First-principles data

Formula & Space group & Case & Functional & Surface energy [J/m²] \\
\hline
RuPdGa2 (110) surface & #123 & 10.8 Å film & r²SCAN+SOC & 1.42 \\